{"compound": "y-yttrium disilicate", "system": "ε_biax = +1% in the (010) plane", "method": "mBJ", "computed band gap [eV]": 7.04}
{"compound": "RuCo5", "space_group": "Cmmm", "method": "HISS", "remark": "doubtful: the cell isn't fully relaxed", "computed band gap [eV]": 0.00}
{"compound": "1T-palladium diselenide", "space_group": "P-3m1", "system": "[0001]–[1-100] shear strain: +1.2%", "measured": "unstrained PdSe2 (distorted pyrite-type orthorhombic, Pbca): band gap = 0.4 eV", "method": "AM05", "computed band gap [eV]": 0.00}
{"compound": "monoclinic titanium tantalum silicide Ti2Ta3Si4", "space_group": "P21/c", "method": "HSE06 hybrid DFT", "computed band gap [eV]": 0.00}